DFT (PBEsol) gives B2AsSb (space group R3m, No. 160) (ε_[0001] = -1.5%, uniaxial) a vL (polycrystal) of 6.705 km s⁻¹, a polycrystalline transverse sound velocity of 4.199 km s⁻¹ and an elastic Debye temperature θD of 551.3 K. PET-OMat-S (machine-learned potential) gives ordered AlP0.5Sb0.5 (space group R-3m, No. 166) a volume of 19.8 Å³ per atom.